{"compound": "CsPdH3", "space_group": "Immm", "system": "(001) surface", "method": "r2SCAN+rVV10", "ionization energy [eV]": 4.55}
{"compound": "Ge1 S3 Ta1", "space_group": "Pnma, no. 62", "method": "r2SCAN", "root-mean-square Fermi velocity [10⁵ m/s]": 3.68, "plasma frequency along a [eV]": 0.72, "plasma frequency along b [eV]": 3.74, "plasma frequency along c [eV]": 0.88}
{"compound": "Ca11 Li2 S14 Si4", "space_group": "P-3m1, no. 164", "method": "r2SCAN+rVV10", "volume [Å³/atom]": 21.9}
{"compound": "Be4 Cu3 Pd1 (101)", "space_group": "I4/mmm, no. 139", "method": "r2SCAN", "work function [eV]": 4.69}